According to HSE06 hybrid DFT, a fluorine interstitial in hexagonal lanthanum sesquioxide (remark: a lower state may be missing; this method missed its lab check) has a lowest stable defect charge state of -1 e.

At the scalar-relativistic r2SCAN level, a free pair of neutral tellurium and gold atoms (minimum-energy electronic state among those found) shows an energy of the next electron configuration found above the lowest at 1.3 Å separation of 0.76 eV.

According to DD-PBE0 on r2SCAN geometries, a single extra Li atom in B- and P-containing silicate glass (BPSG) with 3 B and 2 P per 14 Si (q = +1 e, Fermi level in mid-gap, arithmetic mean over the global-minimum sites of the cells) (remark: not checked against measurements; the glass is a bond-switching model) has an E<sub>sol</sub> (ref. free Li atom) of -4.71 eV.

According to ωB97M(2) with measured sublimation enthalpies, the reaction 1/2 [RhCl(PF3)2]2(g) + 1/2 HCHO(g) → Rh(s) + 2 PF3(g) + 1/2 CO(g) + HCl(g) (remark: the same calculation in ωB97M-V missed its lab check) has a reaction enthalpy at 298 K of 1.08 eV.

According to r2SCAN meta-GGA, Mn on Zn's site in wurtzite ZnO in P63mc (in its lowest form at each charge) (remark: not checked against measurements) has an Ω<sub>rel</sub> for q = +2 with E<sub>F</sub> at the valence-band maximum of 5.6 Å³, a relaxation volume ΔV<sub>rel</sub> of the +2 charge state, Fermi energy at the conduction band edge of 8.9 Å³, a change in formation energy per unit tensile biaxial strain in the (001) plane for charge state +2 with the Fermi level at the valence band maximum of -105 meV/%, a strain sensitivity of the defect formation energy under [100] uniaxial tensile stress, signed minimum over orientations (q = +2, Fermi level at VBM) of -54 meV/% and a formation energy change per unit tensile strain under [100] uniaxial stress, highest value over orientations, q = +2, E<sub>F</sub> at the valence band maximum of -14 meV/%.

At the r2SCAN+rVV10 level, an m-Hf<sub>0.5</sub>Zr<sub>0.5</sub>O<sub>2</sub> (111) slab in vacuum (P21/c, 8 cation layers) (Hf and Zr alternating plane by plane, 4 surface O swapped for 2 F apiece on each side of a cell of area 49 Å²) (remark: not checked against measurements) shows an effective co-ordination number of cation layer 1, counting inwards from the face whose vacuum level is higher of 6.2, an effective co-ordination number of cation layer 2, counting inwards from the face whose vacuum level is higher of 6.7, an effective co-ordination number of cation layer 3, counting inwards from the face whose vacuum level is higher of 6.7, an effective co-ordination number of cation layer 4, counting inwards from the face whose vacuum level is higher of 6.8, an effective co-ordination number of cation layer 5, counting inwards from the face whose vacuum level is higher of 6.8 and an effective co-ordination number of cation layer 6, counting inwards from the face whose vacuum level is higher of 6.7.

At the r2SCAN+rVV10 level, the etch step *AuCl + *Cl → AuCl2(g) (the Au is an adatom, and takes Cl from the terrace) on Au(111) bearing 5.2 terrace Cl per nm² (surface unit cell of 1.16 nm²) shows a ZPVE correction to the reaction barrier of -0.01 eV.

According to transition-state theory on ωB97M-V//r2SCAN+rVV10, imidazole adsorbed on amorphous Al<sub>2</sub>O<sub>3</sub> surface with an OH density of 7.2 nm⁻² (1.11 nm² supercell, gas pressure 10 Pa) (remark: not checked against measurements; one patch of a glass that a learned potential made; the slab has a lower form) has a base-10 logarithm of the equilibrium fractional coverage of the intact adsorbate at 250 °C, without reactions of 0.0.

According to r2SCAN with spin–orbit coupling, CsCl-type IrGa in Pm-3m (r2SCAN structure) has a ρ₀λ product (constant mean free path approximation) of 18.5 ×10⁻¹⁶ Ω m².

At the B2GP-PLYP-D3(BJ)//ωB97X-D3(BJ) level, the gas-phase dissociative ionization e⁻ + MoCp(CO)3 → Mo(CO)3 + Cp⁺ + 2 e⁻ (remark: not checked against measurements) shows a thermochemical threshold at 0 K of 12.23 eV.

According to r2SCAN-D4//ωB97X-D3(BJ), the gas-phase dissociative electron attachment e⁻ + OsMe2 → OsMe + CH3⁻ (remark: not checked against measurements) has a thermochemical threshold at 0 K of 2.84 eV.

At the optB88-vdW//rev-vdW-DF2 level, the reaction TaH3Cp2* + H* → TaH2Cp2* + H2* on Si-terminated TaSi2(10-12) (remark: the same calculation in rev-vdW-DF2 missed its lab check) shows an activation energy relative to the separately adsorbed reactants of 0.98 eV.